Simulation summary

crystal	space group	system	method	remark	result
one Al atom on unsupported monolayer h-BN with one missing B atom	-	-	HSE06+rVV10 on r²SCAN+rVV10 geometries	the same calculation in r2SCAN+rVV10 missed its lab check	E_bind at the most favourable binding site, free-atom reference, positive when bound 11.38 eV; energy at the penetration transition state, referenced to the free atom -11.11 eV; energy at the most stable site relative to an adatom on the pristine sheet -11.06 eV; transition-state energy of through-layer migration, adatom on the pristine layer as reference -10.78 eV
Cu	Fm-3m	interstitial N paired with F substituting for Cu, supercell with 108 lattice sites	RPBE on rescaled r²SCAN geometries	not checked against measurements	binding energy of the lowest-energy configuration found (positive = attractive) 0.257 eV